Computed values

At the DD-PBE0 on HSE06 geometries level, Ir_Ga in zinc-blende gallium(III) arsenide (charge +1, spin 1/2, about C3v symmetry, nucleus: Ga with 4 As at 2.44 to 2.48 Å, 4.08 Å from the atom with the most spin, mean of 3 alike) (remark: sensitive to the k-mesh; rough, as it's sensitive to the k-mesh; the isotropic part lacks core polarization) shows a ⁶⁹Ga isotropic hyperfine coupling of 144 MHz and a ⁶⁹Ga anisotropic hyperfine parameter b (A∥ = a + 2b) of 8.49 MHz.